Computed values

Crystal  Space group  Functional  Size of the spin moment per osmium atom with spin-orbit interaction included [μB]
SrGeOsO6  #5  DFT-r2SCAN  0.75